DFT results

At the r2SCAN+rVV10 level, WF6 adsorbed on bare β-Si3N4(10-10) (coverage 0.76 per nm², intact) (remark: the gap nearly closes, so it's sensitive to the cell and method; at best metastable, as a reacted form is lower in r2SCAN+rVV10; a bond of the surface opens) shows a nonlocal dispersion term of the adsorption energy of -0.24 eV. According to r2SCAN+rVV10, NO adsorbed on fluorinated rutile SnO2(110), with 4.7 terminal F and 4.7 bridging F per nm² (coverage 0.78 per nm², intact) (remark: the gap nearly closes, so it's sensitive to the cell and method) has a nonlocal dispersion term of the adsorption energy of -0.10 eV, a zero-point energy change on adsorption of 0.04 eV and a highest harmonic wavenumber of the adsorbate of 2067 cm-1.